First-principles data

At the r2SCAN+rVV10 level, orthorhombic BaCuScTe2Se (space group Cmcm) (for T = 600 K) shows a median mean free path of heat-carrying phonons of 13 nm, a median phonon group velocity (heat-carrying modes) of 2.0 km s⁻¹ and a median lifetime of the phonons responsible for heat conduction of 6.4 ps. According to r2SCAN, orthorhombic CuGaSeS (space group I212121) (for T = 300 K) has a median mean free path of heat-carrying phonons of 160 nm, a median phonon group velocity (heat-carrying modes) of 2.5 km s⁻¹ and a median lifetime of the phonons responsible for heat conduction of 58 ps. According to r2SCAN+rVV10, orthorhombic GaSCl (space group Pmn21) (for T = 300 K) has a median mean free path of heat-carrying phonons of 13 nm, a median phonon group velocity (heat-carrying modes) of 2.0 km s⁻¹ and a median lifetime of the phonons responsible for heat conduction of 6.2 ps. At the r2SCAN+U level, FeRuO4 (space group P21/c) (at 300 K) shows a median mean free path of heat-carrying phonons of 58 nm, a median phonon group velocity (heat-carrying modes) of 4.0 km s⁻¹ and a median lifetime of the phonons responsible for heat conduction of 13 ps. According to r2SCAN, tetragonal YPS4 (space group I41/acd) (for T = 300 K) has a median mean free path of heat-carrying phonons of 54 nm, a median phonon group velocity (heat-carrying modes) of 2.7 km s⁻¹ and a median lifetime of the phonons responsible for heat conduction of 16 ps. At the r2SCAN+rVV10 level, tetragonal AgCuZnSnTe4 (space group I-4) (for T = 300 K) shows a median mean free path of heat-carrying phonons of 100 nm, a median phonon group velocity (heat-carrying modes) of 1.7 km s⁻¹ and a median lifetime of the phonons responsible for heat conduction of 60 ps. At the r2SCAN+rVV10 level, cubic K3SbS3 (space group P213) (for T = 300 K) shows a median mean free path of heat-carrying phonons of 15 nm, a median phonon group velocity (heat-carrying modes) of 1.8 km s⁻¹ and a median lifetime of the phonons responsible for heat conduction of 5.7 ps. At the r2SCAN level, monoclinic Ca2Si5N8 (space group Cc) (for T = 300 K) shows a median mean free path of heat-carrying phonons of 74 nm, a median phonon group velocity (heat-carrying modes) of 4.7 km s⁻¹ and a median lifetime of the phonons responsible for heat conduction of 13 ps.